Computed values

Task: estimate the r2SCAN+rVV10 result for CaMgBiI in P3m1.
Answer: net magnetic moment 0.00 μB/atom

Task: estimate the r2SCAN+rVV10 result for La3IrSb5 in P63/mcm, no. 193 (remark: the magnetic order is undecided).
Answer: net magnetic moment 0.05 μB/atom

Q: What does r2SCAN give for La2MgO4 in Cmce, no. 64?
A: The net magnetic moment is 0.00 μB/atom.

Q: What does r2SCAN give for Ba4TiTe2O12 in R-3m, no. 166?
A: The net magnetic moment is 0.00 μB/atom.

Task: estimate the r2SCAN+U result for CaLa3Al6Th2O18 in P321, no. 150.
Answer: net magnetic moment 0.00 μB/atom

Q: What does r2SCAN+rVV10 give for Zr2SeS3 in R-3m?
A: The net magnetic moment is 0.00 μB/atom.

Task: estimate the r2SCAN result for TaNbAuN in Cmcm, no. 63.
Answer: net magnetic moment 0.00 μB/atom

Task: estimate the r2SCAN+rVV10 result for Mg2NiS2O6F8 in C2/m, no. 12.
Answer: net magnetic moment 0.00 μB/atom

Q: What does r2SCAN give for WTc2Si in Cm, no. 8?
A: The net magnetic moment is 0.00 μB/atom.

Q: What does r2SCAN give for Sr3Ru5O15(O2) in P-1, no. 2?
A: The net magnetic moment is 0.00 μB/atom.

Task: estimate the r2SCAN+rVV10 result for Tl4AlBr3Cl4 in P63, no. 173.
Answer: net magnetic moment 0.00 μB/atom

Task: estimate the r2SCAN result for RbNbS2 in P63/mmc, no. 194.
Answer: net magnetic moment 0.00 μB/atom

Task: estimate the r2SCAN+rVV10 result for ZnInI3 in Pmma, no. 51.
Answer: net magnetic moment 0.00 μB/atom

Task: estimate the r2SCAN result for LaAgOTe in P4/nmm, no. 129.
Answer: net magnetic moment 0.00 μB/atom

Q: What does HSE06+D3 give for Mg5TeSe4 in R3m, no. 160?
A: The net magnetic moment is 0.00 μB/atom.

Q: What does r2SCAN+rVV10 give for TiTa3S6 in P63/mcm, no. 193 (remark: the magnetic order is undecided)?
A: The net magnetic moment is 0.10 μB/atom.